First-principles data

Task: estimate the PBE0-D3(BJ) result for the gas-phase reaction RhBr → Rh + Br (remark: spin-orbit coupling is treated only roughly).
Answer: Rh-Br bond length to the leaving ligand in the reactant 2.385 Å, sum of Wiberg-Mayer bond orders to the leaving ligand 0.81, relaxed force constant of the breaking bond 177 N/m, net charge on the dissociating ligand in the undissociated reactant from Bader analysis -0.49 e and unrelaxed electronic dissociation energy 345 kJ mol⁻¹